Calculations on a neutral Cl self-interstitial (Clᵢ) in SnClBr (Pnma) (24-site supercell, all Δμ = 0 relative to the elemental phases) with rVV10 yield a defect formation energy of 0.60 eV.